Computed values

CdHg4SSe4 (Imm2) / r²SCAN+D4 / formation energy: -0.34 eV per atom